DFT results

Q: What does r2SCAN+rVV10 give for Ce-substituted Pbca HfO2 (antipolar orthorhombic), Ce/(all cations) = 12.5% (clamped to the polar phase's (111) plane at -2% biaxial strain, in its own lowest orientation, one quasi-random Hf28Ce4O64 cell)?
A: The average Bader charge of Ce is 2.41 e, the average Bader charge of Hf is 2.73 e and the average Bader charge of O is -1.34 e.